Relaxed structures from a DFT study of CoCp(CO)2 adsorbed on W(110), with half a layer of O in threefold hollows (2×1)

They can include metastable forms and reference structures, such as a clean host or a free molecule. Learned potentials proposed many of the starting structures, and made any amorphous part.

A slab (C7CoH5O10W64), relaxed in r2SCAN+rVV10 with the first 32 atoms held:
87
Lattice="10.9511 0 0 -3.6504 10.3248 0 0 0 29" pbc="T T F"
W 0.913 1.291 5
W 3.65 1.291 5
W 6.388 1.291 5
W 9.126 1.291 5
W 0 3.872 5
W 2.738 3.872 5
W 5.476 3.872 5
W 8.213 3.872 5
W -0.913 6.453 5
W 1.825 6.453 5
W 4.563 6.453 5
W 7.301 6.453 5
W -1.825 9.034 5
W 0.913 9.034 5
W 3.65 9.034 5
W 6.388 9.034 5
W 0 0 7.235
W 2.738 0 7.235
W 5.476 0 7.235
W 8.213 0 7.235
W -0.913 2.581 7.235
W 1.825 2.581 7.235
W 4.563 2.581 7.235
W 7.301 2.581 7.235
W -1.825 5.162 7.235
W 0.913 5.162 7.235
W 3.65 5.162 7.235
W 6.388 5.162 7.235
W -2.738 7.744 7.235
W 0 7.744 7.235
W 2.738 7.744 7.235
W 5.476 7.744 7.235
W 3.631 1.292 9.431
W 2.709 3.872 9.432
W 1.813 6.476 9.447
W 0.904 9.052 9.449
W 0.885 1.312 9.5
W 6.385 1.293 9.491
W 9.113 1.301 9.474
W -0.023 3.905 9.509
W 5.459 3.864 9.463
W 8.204 3.881 9.506
W 4.565 6.448 9.502
W 7.3 6.447 9.495
W -0.925 6.481 9.523
W 3.654 9.035 9.502
W 6.375 9.034 9.466
W -1.819 9.064 9.472
W 5.38 0.061 11.647
W 4.43 2.642 11.609
W 3.548 5.24 11.627
W 8.153 7.852 11.647
W 10.882 0.099 11.654
W 7.26 2.512 11.709
W 1.839 2.555 11.687
W 0.924 5.149 11.691
W 0.023 7.72 11.702
W 2.667 7.83 11.657
W -0.896 10.292 11.694
W 4.591 10.271 11.72
W 9.942 2.636 11.759
W 6.354 5.075 11.779
W 5.512 7.724 11.765
W 9 5.219 11.878
O 1.343 0.891 12.857
O 6.826 0.859 12.858
O 5.783 3.341 12.865
O 0.593 3.54 12.875
O 4.871 6.011 12.878
O -0.329 6.138 12.924
O 4.077 8.642 12.888
O -1.32 8.684 12.876
C 7.571 6.308 13.17
O 7.038 7.524 13.432
C 8.878 3.687 13.466
O 9.388 2.622 13.884
Co 7.799 4.911 14.289
H 5.308 4.1 15.346
H 6.043 6.663 15.6
C 6.279 4.448 15.66
H 7.464 2.566 15.791
C 6.672 5.809 15.79
C 7.418 3.64 15.887
C 8.059 5.847 16.117
C 8.525 4.505 16.167
H -2.291 6.735 16.23
H -1.407 4.19 16.331

A slab (C7CoH5O10W64), relaxed in r2SCAN+rVV10 with the first 32 atoms held:
87
Lattice="10.9511 0 0 -3.6504 10.3248 0 0 0 29" pbc="T T F"
W 0.913 1.291 5
W 3.65 1.291 5
W 6.388 1.291 5
W 9.126 1.291 5
W 0 3.872 5
W 2.738 3.872 5
W 5.476 3.872 5
W 8.213 3.872 5
W -0.913 6.453 5
W 1.825 6.453 5
W 4.563 6.453 5
W 7.301 6.453 5
W -1.825 9.034 5
W 0.913 9.034 5
W 3.65 9.034 5
W 6.388 9.034 5
W 0 0 7.235
W 2.738 0 7.235
W 5.476 0 7.235
W 8.213 0 7.235
W -0.913 2.581 7.235
W 1.825 2.581 7.235
W 4.563 2.581 7.235
W 7.301 2.581 7.235
W -1.825 5.162 7.235
W 0.913 5.162 7.235
W 3.65 5.162 7.235
W 6.388 5.162 7.235
W -2.738 7.744 7.235
W 0 7.744 7.235
W 2.738 7.744 7.235
W 5.476 7.744 7.235
W 3.631 1.293 9.432
W 2.709 3.872 9.433
W 1.813 6.476 9.447
W 0.904 9.052 9.449
W 0.885 1.312 9.5
W 6.385 1.293 9.491
W 9.113 1.302 9.474
W -0.023 3.905 9.51
W 5.46 3.865 9.465
W 8.204 3.882 9.506
W 4.565 6.448 9.502
W 7.3 6.447 9.496
W -0.924 6.481 9.523
W 3.654 9.035 9.502
W 6.375 9.034 9.466
W -1.818 9.065 9.471
W 5.379 0.06 11.647
W 4.43 2.642 11.61
W 3.548 5.24 11.627
W 8.153 7.853 11.646
W 10.881 0.099 11.653
W 7.26 2.511 11.707
W 1.838 2.555 11.687
W 0.925 5.148 11.692
W 0.023 7.72 11.702
W 2.667 7.83 11.656
W -0.896 10.293 11.694
W 4.59 10.27 11.719
W 9.941 2.635 11.757
W 6.356 5.075 11.781
W 5.512 7.723 11.764
W 8.998 5.22 11.881
O 1.342 0.891 12.856
O 6.825 0.86 12.857
O 5.785 3.341 12.865
O 0.59 3.538 12.876
O 4.872 6.012 12.877
O -0.326 6.14 12.925
O 4.078 8.642 12.887
O -1.32 8.684 12.876
C 7.577 6.313 13.179
O 7.037 7.526 13.431
C 8.883 3.697 13.469
O 9.373 2.619 13.876
Co 7.802 4.914 14.295
H 5.209 4.412 15.273
H 7.117 2.557 15.642
C 6.214 4.595 15.619
H 6.293 6.821 15.71
C 7.222 3.618 15.805
C 6.792 5.875 15.846
C 8.432 4.3 16.154
C 8.162 5.695 16.186
H 9.393 3.835 16.304
H -2.069 6.479 16.366

A slab (C7CoH5O10W64), relaxed in r2SCAN+rVV10 with the first 32 atoms held:
87
Lattice="10.9511 0 0 -3.6504 10.3248 0 0 0 29" pbc="T T F"
W 0.913 1.291 5
W 3.65 1.291 5
W 6.388 1.291 5
W 9.126 1.291 5
W 0 3.872 5
W 2.738 3.872 5
W 5.476 3.872 5
W 8.213 3.872 5
W -0.913 6.453 5
W 1.825 6.453 5
W 4.563 6.453 5
W 7.301 6.453 5
W -1.825 9.034 5
W 0.913 9.034 5
W 3.65 9.034 5
W 6.388 9.034 5
W 0 0 7.235
W 2.738 0 7.235
W 5.476 0 7.235
W 8.213 0 7.235
W -0.913 2.581 7.235
W 1.825 2.581 7.235
W 4.563 2.581 7.235
W 7.301 2.581 7.235
W -1.825 5.162 7.235
W 0.913 5.162 7.235
W 3.65 5.162 7.235
W 6.388 5.162 7.235
W -2.738 7.744 7.235
W 0 7.744 7.235
W 2.738 7.744 7.235
W 5.476 7.744 7.235
W 9.106 1.292 9.432
W 8.185 3.872 9.432
W 7.289 6.476 9.447
W 6.379 9.052 9.449
W 0.91 1.293 9.491
W 3.637 1.302 9.474
W 6.36 1.312 9.5
W -0.016 3.864 9.463
W 2.729 3.881 9.506
W 5.453 3.905 9.509
W -0.911 6.448 9.502
W 1.824 6.447 9.495
W 4.551 6.481 9.523
W -1.821 9.035 9.502
W 0.9 9.033 9.466
W 3.657 9.064 9.472
W 10.855 0.061 11.647
W 9.906 2.642 11.609
W 9.023 5.24 11.627
W 2.678 7.852 11.647
W 5.406 0.099 11.654
W 1.785 2.512 11.709
W 7.314 2.555 11.687
W 6.4 5.149 11.691
W 5.498 7.72 11.702
W 8.143 7.83 11.657
W -0.885 10.271 11.72
W 4.58 10.292 11.694
W 4.466 2.636 11.759
W 0.879 5.075 11.779
W 0.036 7.724 11.765
W 3.524 5.219 11.877
O 1.35 0.859 12.858
O 6.819 0.891 12.857
O 0.307 3.342 12.865
O 6.069 3.54 12.875
O -0.605 6.011 12.878
O 5.147 6.138 12.924
O -1.398 8.642 12.888
O 4.156 8.683 12.877
C 2.094 6.307 13.168
O 1.563 7.523 13.431
C 3.403 3.686 13.466
O 3.914 2.621 13.884
Co 2.327 4.912 14.29
H -0.142 4.059 15.366
H 0.54 6.641 15.587
C 0.823 4.432 15.671
H 2.048 2.578 15.82
C 1.187 5.802 15.785
C 1.979 3.651 15.903
C 2.574 5.873 16.106
C 3.069 4.542 16.169
H 3.157 6.775 16.205
H 4.095 4.25 16.332

A slab (C7CoH5O10W64), relaxed in r2SCAN+rVV10 with the first 32 atoms held:
87
Lattice="10.9511 0 0 -3.6504 10.3248 0 0 0 29" pbc="T T F"
W 0.913 1.291 5
W 3.65 1.291 5
W 6.388 1.291 5
W 9.126 1.291 5
W 0 3.872 5
W 2.738 3.872 5
W 5.476 3.872 5
W 8.213 3.872 5
W -0.913 6.453 5
W 1.825 6.453 5
W 4.563 6.453 5
W 7.301 6.453 5
W -1.825 9.034 5
W 0.913 9.034 5
W 3.65 9.034 5
W 6.388 9.034 5
W 0 0 7.235
W 2.738 0 7.235
W 5.476 0 7.235
W 8.213 0 7.235
W -0.913 2.581 7.235
W 1.825 2.581 7.235
W 4.563 2.581 7.235
W 7.301 2.581 7.235
W -1.825 5.162 7.235
W 0.913 5.162 7.235
W 3.65 5.162 7.235
W 6.388 5.162 7.235
W -2.738 7.744 7.235
W 0 7.744 7.235
W 2.738 7.744 7.235
W 5.476 7.744 7.235
W 3.628 1.301 9.439
W 2.719 3.877 9.444
W 1.815 6.467 9.447
W 0.898 9.054 9.438
W 0.889 1.31 9.51
W 6.379 1.291 9.478
W 9.108 1.303 9.48
W -0.021 3.896 9.528
W 5.476 3.875 9.494
W 8.202 3.884 9.499
W -0.906 6.483 9.474
W 4.562 6.456 9.492
W 7.295 6.455 9.484
W -1.837 9.047 9.498
W 3.646 9.038 9.492
W 6.378 9.042 9.462
W 5.382 0.088 11.629
W 4.463 2.663 11.626
W 3.553 5.237 11.642
W 2.644 7.828 11.643
W 10.855 0.084 11.682
W 7.31 2.545 11.748
W 1.833 2.553 11.712
W 0.938 5.121 11.692
W 0.017 7.718 11.663
W 5.491 7.708 11.717
W 8.112 7.818 11.689
W -0.897 10.305 11.695
W 4.571 10.274 11.703
W 9.953 2.595 11.764
W 6.391 5.151 11.775
W 9.013 5.257 11.775
O 4.071 8.633 12.849
O -1.369 8.676 12.839
O 6.794 0.829 12.851
O 1.347 0.889 12.87
O 5.837 3.405 12.861
O 0.502 3.488 12.913
O -0.318 6.135 12.864
O 4.932 6.082 12.861
C 8.606 4.048 13.395
O 8.632 2.758 13.554
Co 8.004 5.332 14.583
H -1.106 7.581 14.612
C 6.36 4.815 14.829
H -0.173 5.108 15.1
C -1.576 6.843 15.235
O 5.343 4.548 15.286
C -1.076 5.533 15.509
C 8.15 7.007 15.913
H 7.521 7.883 15.9
C 8.958 4.878 16.368
C 7.887 5.79 16.611
H 9.036 3.871 16.745
H 7.014 5.583 17.21

A slab (C7CoH5O10W64), relaxed in r2SCAN+rVV10 with the first 32 atoms held:
87
Lattice="10.9511 0 0 -3.6504 10.3248 0 0 0 29" pbc="T T F"
W 0.913 1.291 5
W 3.65 1.291 5
W 6.388 1.291 5
W 9.126 1.291 5
W 0 3.872 5
W 2.738 3.872 5
W 5.476 3.872 5
W 8.213 3.872 5
W -0.913 6.453 5
W 1.825 6.453 5
W 4.563 6.453 5
W 7.301 6.453 5
W -1.825 9.034 5
W 0.913 9.034 5
W 3.65 9.034 5
W 6.388 9.034 5
W 0 0 7.235
W 2.738 0 7.235
W 5.476 0 7.235
W 8.213 0 7.235
W -0.913 2.581 7.235
W 1.825 2.581 7.235
W 4.563 2.581 7.235
W 7.301 2.581 7.235
W -1.825 5.162 7.235
W 0.913 5.162 7.235
W 3.65 5.162 7.235
W 6.388 5.162 7.235
W -2.738 7.744 7.235
W 0 7.744 7.235
W 2.738 7.744 7.235
W 5.476 7.744 7.235
W 3.636 1.309 9.438
W 2.711 3.883 9.439
W 1.811 6.459 9.44
W 0.908 9.046 9.444
W 0.904 1.31 9.51
W 6.382 1.293 9.482
W 9.131 1.288 9.483
W -0.028 3.899 9.505
W 5.458 3.871 9.476
W 8.188 3.892 9.473
W -0.927 6.474 9.513
W 4.556 6.452 9.501
W 7.279 6.459 9.482
W 3.652 9.027 9.493
W 6.391 9.034 9.501
W -1.818 9.087 9.463
W 5.371 0.078 11.64
W 4.46 2.661 11.628
W 3.55 5.241 11.635
W 2.658 7.808 11.64
W 1.835 2.544 11.694
W 7.285 2.533 11.685
W 9.931 2.702 11.657
W 0.908 5.134 11.702
W 0.037 7.708 11.686
W -2.766 7.892 11.651
W -0.889 10.312 11.684
W 4.514 10.261 11.68
W 6.367 5.109 11.754
W 9.019 5.211 11.768
W 5.511 7.69 11.841
W 10.823 0.062 11.92
O 6.802 0.9 12.841
O 5.873 3.403 12.85
O 1.517 0.947 12.931
O 0.47 3.493 12.858
O 4.881 5.955 12.912
O -0.434 6.069 12.896
O 4.014 8.629 12.88
O -1.211 8.7 12.868
C 7.525 6.722 13.195
C 9.796 0.976 13.363
O 7.666 5.451 13.509
Co 6.96 8.23 13.952
O 9.371 1.586 14.283
H 4.977 9.827 15.231
H 0.261 0.322 15.397
C 5.837 9.205 15.417
H 4.934 7.169 15.547
C 7.2 9.638 15.501
C 5.807 7.801 15.606
C -2.944 8.5 15.732
C 7.148 7.361 15.793
H -1.866 8.485 15.784
H 7.465 6.337 15.915

A slab (C7CoH5O10W64), relaxed in r2SCAN+rVV10 with the first 32 atoms held:
87
Lattice="10.9511 0 0 -3.6504 10.3248 0 0 0 29" pbc="T T F"
W 0.913 1.291 5
W 3.65 1.291 5
W 6.388 1.291 5
W 9.126 1.291 5
W 0 3.872 5
W 2.738 3.872 5
W 5.476 3.872 5
W 8.213 3.872 5
W -0.913 6.453 5
W 1.825 6.453 5
W 4.563 6.453 5
W 7.301 6.453 5
W -1.825 9.034 5
W 0.913 9.034 5
W 3.65 9.034 5
W 6.388 9.034 5
W 0 0 7.235
W 2.738 0 7.235
W 5.476 0 7.235
W 8.213 0 7.235
W -0.913 2.581 7.235
W 1.825 2.581 7.235
W 4.563 2.581 7.235
W 7.301 2.581 7.235
W -1.825 5.162 7.235
W 0.913 5.162 7.235
W 3.65 5.162 7.235
W 6.388 5.162 7.235
W -2.738 7.744 7.235
W 0 7.744 7.235
W 2.738 7.744 7.235
W 5.476 7.744 7.235
W 3.631 1.292 9.431
W 2.709 3.872 9.432
W 1.813 6.476 9.447
W 0.904 9.052 9.449
W 0.885 1.312 9.5
W 6.385 1.293 9.491
W 9.113 1.302 9.474
W -0.023 3.905 9.509
W 5.459 3.864 9.463
W 8.204 3.881 9.506
W 4.565 6.448 9.502
W 7.3 6.447 9.495
W -0.925 6.481 9.523
W 3.654 9.035 9.502
W 6.375 9.034 9.466
W -1.819 9.064 9.472
W 5.38 0.061 11.647
W 4.43 2.642 11.609
W 3.548 5.24 11.627
W 8.153 7.852 11.647
W 10.882 0.099 11.654
W 7.26 2.512 11.709
W 1.839 2.555 11.687
W 0.924 5.149 11.691
W 0.023 7.72 11.702
W 2.667 7.83 11.657
W -0.896 10.292 11.694
W 4.591 10.271 11.72
W 9.942 2.636 11.759
W 6.354 5.075 11.779
W 5.512 7.724 11.765
W 9 5.219 11.877
O 1.343 0.891 12.857
O 6.826 0.859 12.858
O 5.783 3.342 12.865
O 0.593 3.54 12.875
O 4.871 6.011 12.878
O -0.329 6.138 12.924
O 4.077 8.642 12.888
O -1.32 8.683 12.876
C 7.569 6.307 13.168
O 7.038 7.524 13.431
C 8.878 3.686 13.466
O 9.39 2.622 13.884
Co 7.802 4.912 14.289
H 5.336 4.05 15.367
H 6.006 6.635 15.582
C 6.299 4.427 15.672
H 7.534 2.579 15.825
C 6.658 5.799 15.782
C 7.459 3.653 15.905
C 8.044 5.878 16.103
C 8.546 4.549 16.17
H -2.329 6.783 16.2
H -1.379 4.263 16.334

A slab (C7CoH5O10W64), relaxed in rev-vdW-DF2 with the first 32 atoms held:
87
Lattice="10.9873 0 0 -3.6624 10.3589 0 0 0 29.0957" pbc="T T F"
W 0.916 1.295 5.017
W 3.662 1.295 5.017
W 6.409 1.295 5.017
W 9.156 1.295 5.017
W 0 3.885 5.017
W 2.747 3.885 5.017
W 5.494 3.885 5.017
W 8.24 3.885 5.017
W -0.916 6.474 5.017
W 1.831 6.474 5.017
W 4.578 6.474 5.017
W 7.325 6.474 5.017
W -1.831 9.064 5.017
W 0.916 9.064 5.017
W 3.662 9.064 5.017
W 6.409 9.064 5.017
W 0 0 7.259
W 2.747 0 7.259
W 5.494 0 7.259
W 8.24 0 7.259
W -0.916 2.59 7.259
W 1.831 2.59 7.259
W 4.578 2.59 7.259
W 7.325 2.59 7.259
W -1.831 5.179 7.259
W 0.916 5.179 7.259
W 3.662 5.179 7.259
W 6.409 5.179 7.259
W -2.747 7.77 7.259
W 0 7.77 7.259
W 2.747 7.77 7.259
W 5.494 7.77 7.259
W 0.885 1.317 9.528
W 3.641 1.298 9.459
W 6.406 1.297 9.52
W 9.14 1.307 9.503
W -0.027 3.918 9.537
W 2.716 3.887 9.46
W 5.477 3.876 9.493
W 8.23 3.896 9.537
W 1.818 6.499 9.475
W 4.58 6.469 9.534
W 7.323 6.469 9.528
W -1.825 9.095 9.498
W 0.906 9.083 9.477
W 3.666 9.064 9.532
W 6.396 9.063 9.497
W -0.93 6.503 9.553
W 4.438 2.655 11.646
W 5.394 0.069 11.683
W 10.915 0.105 11.69
W 7.276 2.525 11.743
W 1.839 2.567 11.717
W 0.919 5.17 11.721
W 3.551 5.264 11.662
W 0.019 7.75 11.734
W 2.671 7.863 11.693
W 8.185 7.888 11.681
W -0.904 10.331 11.724
W 9.97 2.646 11.794
W 6.368 5.094 11.822
W 5.525 7.753 11.802
W 4.601 10.311 11.756
W 9.03 5.24 11.921
O 1.353 0.898 12.9
O 6.848 0.865 12.908
O 5.793 3.355 12.911
O 0.597 3.558 12.917
O 4.88 6.035 12.923
O -1.318 8.718 12.921
O 4.09 8.673 12.934
O -0.328 6.164 12.97
C 7.586 6.327 13.197
C 8.904 3.68 13.508
O 7.053 7.558 13.46
O 9.437 2.619 13.933
Co 7.825 4.918 14.326
H 5.215 4.458 15.346
H 7.114 2.57 15.714
C 6.235 4.632 15.678
H 6.344 6.869 15.752
C 7.236 3.64 15.864
C 6.836 5.91 15.888
C 8.462 4.311 16.199
C 8.211 5.715 16.222
H 9.425 3.831 16.351
H -2.041 6.496 16.395

A slab (C7CoH5O10W64), relaxed in vdW-DF2 with the first 32 atoms held:
87
Lattice="11.2424 0 0 -3.7475 10.5994 0 0 0 29.7714" pbc="T T F"
W 0.937 1.325 5.133
W 3.747 1.325 5.133
W 6.558 1.325 5.133
W 9.369 1.325 5.133
W 0 3.975 5.133
W 2.811 3.975 5.133
W 5.622 3.975 5.133
W 8.431 3.975 5.133
W -0.937 6.625 5.133
W 1.873 6.625 5.133
W 4.684 6.625 5.133
W 7.495 6.625 5.133
W -1.874 9.274 5.133
W 0.937 9.274 5.133
W 3.747 9.274 5.133
W 6.558 9.274 5.133
W 0 0 7.428
W 2.811 0 7.428
W 5.622 0 7.428
W 8.431 0 7.428
W -0.937 2.65 7.428
W 1.873 2.65 7.428
W 4.684 2.65 7.428
W 7.495 2.65 7.428
W -1.874 5.299 7.428
W 0.937 5.299 7.428
W 3.747 5.299 7.428
W 6.558 5.299 7.428
W -2.811 7.95 7.428
W 0 7.95 7.428
W 2.811 7.95 7.428
W 5.622 7.95 7.428
W 3.728 1.341 9.678
W 6.556 1.331 9.737
W 9.359 1.333 9.72
W 2.788 3.986 9.69
W 5.618 3.984 9.736
W 4.685 6.627 9.741
W 1.856 6.651 9.691
W -1.876 9.298 9.743
W 0.92 9.301 9.693
W 3.748 9.284 9.746
W 6.551 9.28 9.708
W 0.911 1.346 9.758
W -0.028 4.01 9.773
W 8.441 3.99 9.753
W 7.509 6.619 9.75
W -0.949 6.652 9.794
W 5.505 0.079 11.945
W 4.536 2.719 11.932
W 3.617 5.392 11.939
W 2.69 8.046 11.95
W 11.145 0.082 11.977
W 1.904 2.62 11.995
W 7.454 2.576 11.979
W 6.526 5.229 12.037
W 0.969 5.285 12.003
W 0.037 7.92 12.007
W 5.61 7.913 11.994
W 8.294 8.037 12.021
W 4.717 10.55 12.019
W -0.905 10.574 11.995
W 10.182 2.675 12.058
W 9.172 5.33 12.313
O 1.366 0.906 13.173
O 7 0.889 13.17
O 5.972 3.474 13.165
O 0.618 3.627 13.186
O 5.085 6.217 13.175
O 4.175 8.855 13.172
O -1.308 8.951 13.178
O -0.272 6.315 13.265
C 9.237 3.818 13.995
C 8.205 6.547 13.954
O 7.774 7.702 14.178
O 9.667 2.678 14.269
Co 8.181 5.005 14.906
H 5.41 4.478 15.641
H 7.226 2.526 16.034
C 6.381 4.596 16.094
C 7.343 3.565 16.296
H 6.508 6.803 16.433
C 6.967 5.831 16.512
C 8.521 4.162 16.867
C 8.286 5.562 17.005
H 9.436 3.646 17.11
H 8.986 6.294 17.374

A slab (C7CoH5O10W64), relaxed in rev-vdW-DF2 with the first 32 atoms held:
87
Lattice="10.9873 0 0 -3.6624 10.3589 0 0 0 29.0957" pbc="T T F"
W 0.916 1.295 5.017
W 3.662 1.295 5.017
W 6.409 1.295 5.017
W 9.156 1.295 5.017
W 0 3.885 5.017
W 2.747 3.885 5.017
W 5.494 3.885 5.017
W 8.24 3.885 5.017
W -0.916 6.474 5.017
W 1.831 6.474 5.017
W 4.578 6.474 5.017
W 7.325 6.474 5.017
W -1.831 9.064 5.017
W 0.916 9.064 5.017
W 3.662 9.064 5.017
W 6.409 9.064 5.017
W 0 0 7.259
W 2.747 0 7.259
W 5.494 0 7.259
W 8.24 0 7.259
W -0.916 2.59 7.259
W 1.831 2.59 7.259
W 4.578 2.59 7.259
W 7.325 2.59 7.259
W -1.831 5.179 7.259
W 0.916 5.179 7.259
W 3.662 5.179 7.259
W 6.409 5.179 7.259
W -2.747 7.77 7.259
W 0 7.77 7.259
W 2.747 7.77 7.259
W 5.494 7.77 7.259
W 0.906 1.313 9.539
W 3.646 1.316 9.467
W 6.403 1.296 9.512
W 9.161 1.293 9.513
W -0.031 3.912 9.533
W 2.717 3.898 9.468
W 5.474 3.884 9.506
W 8.213 3.906 9.501
W -0.933 6.496 9.542
W 1.814 6.481 9.468
W 4.571 6.474 9.531
W 7.302 6.48 9.513
W -1.825 9.118 9.488
W 0.909 9.078 9.472
W 3.666 9.056 9.521
W 6.413 9.065 9.534
W 5.382 0.085 11.678
W 7.303 2.545 11.717
W 1.831 2.554 11.726
W 4.467 2.676 11.664
W 9.96 2.715 11.694
W 0.905 5.153 11.732
W 3.553 5.265 11.671
W 0.034 7.739 11.718
W 2.661 7.843 11.674
W -2.772 7.928 11.688
W -0.903 10.349 11.716
W 4.525 10.3 11.717
W 6.376 5.129 11.789
W 9.048 5.229 11.802
W 5.524 7.724 11.882
W 10.854 0.066 11.967
O 6.821 0.906 12.886
O 5.888 3.417 12.895
O 0.472 3.51 12.903
O -0.435 6.092 12.937
O -1.214 8.73 12.915
O 4.024 8.662 12.926
O 1.523 0.954 12.98
O 4.891 5.978 12.959
C 7.541 6.755 13.23
C 9.826 0.993 13.419
O 7.692 5.475 13.541
Co 6.965 8.266 13.997
O 9.411 1.59 14.361
H 4.982 9.881 15.301
H 0.269 0.296 15.505
C 5.835 9.235 15.481
H 4.886 7.206 15.566
C 5.777 7.824 15.642
C 7.211 9.643 15.586
C 7.112 7.355 15.838
C -2.991 8.482 15.81
H -1.907 8.445 15.882
H 7.411 6.316 15.951

A slab (C7CoH5O10W64), relaxed in vdW-DF2 with the first 32 atoms held:
87
Lattice="11.2424 0 0 -3.7475 10.5994 0 0 0 29.7714" pbc="T T F"
W 0.937 1.325 5.133
W 3.747 1.325 5.133
W 6.558 1.325 5.133
W 9.369 1.325 5.133
W 0 3.975 5.133
W 2.811 3.975 5.133
W 5.622 3.975 5.133
W 8.431 3.975 5.133
W -0.937 6.625 5.133
W 1.873 6.625 5.133
W 4.684 6.625 5.133
W 7.495 6.625 5.133
W -1.874 9.274 5.133
W 0.937 9.274 5.133
W 3.747 9.274 5.133
W 6.558 9.274 5.133
W 0 0 7.428
W 2.811 0 7.428
W 5.622 0 7.428
W 8.431 0 7.428
W -0.937 2.65 7.428
W 1.873 2.65 7.428
W 4.684 2.65 7.428
W 7.495 2.65 7.428
W -1.874 5.299 7.428
W 0.937 5.299 7.428
W 3.747 5.299 7.428
W 6.558 5.299 7.428
W -2.811 7.95 7.428
W 0 7.95 7.428
W 2.811 7.95 7.428
W 5.622 7.95 7.428
W 6.554 1.337 9.734
W 9.376 1.319 9.735
W 3.732 1.353 9.69
W 2.787 3.987 9.688
W 5.619 3.984 9.741
W 8.423 3.996 9.716
W 1.854 6.632 9.684
W 4.67 6.631 9.734
W 7.487 6.633 9.737
W 0.925 9.295 9.688
W 3.744 9.271 9.738
W 6.569 9.273 9.749
W 0.934 1.338 9.773
W -0.03 3.998 9.764
W -0.95 6.649 9.76
W -1.884 9.316 9.761
W 5.501 0.097 11.938
W 3.615 5.391 11.932
W 2.713 8.033 11.937
W 1.902 2.606 12.008
W 7.513 2.613 11.996
W 4.563 2.72 11.954
W 10.198 2.763 11.962
W 6.528 5.229 11.986
W 0.966 5.261 11.997
W 0.048 7.926 11.984
W 4.642 10.528 11.979
W -0.903 10.576 11.998
W 9.245 5.369 12.085
W 5.636 7.908 12.084
W 8.316 8.02 12.072
W 11.092 0.047 12.259
O 6.998 0.923 13.16
O 6.043 3.537 13.157
O 0.477 3.571 13.179
O 5.061 6.116 13.179
O -0.344 6.264 13.191
O 4.124 8.843 13.203
O -1.212 8.95 13.211
O 1.567 0.97 13.26
C 10.15 0.901 13.861
C 8.184 6.719 13.851
O 8.511 5.592 14.277
Co 7.232 8.188 14.402
O 9.76 1.436 14.835
H 5.082 9.836 15.525
H 4.859 7.176 15.762
C 5.875 9.168 15.809
C 5.744 7.757 15.963
C 7.233 9.535 16.131
H -3.597 10.528 16.117
C 7.013 7.245 16.353
H 7.255 6.206 16.505
C 7.935 8.347 16.461
H -2.262 8.273 16.712
